At the r2SCAN with semicore states level, a Ga atom (bonded to 5 O at 1.87 to 2.12 Å) in amorphous Ga-Zn-O with Ga:Zn = 5:1 (undefected host, quenched structure no. 5) (remark: such values missed their lab check; a learned potential made the glass) shows a NQCC C_Q for Ga-71 of -15.3 MHz.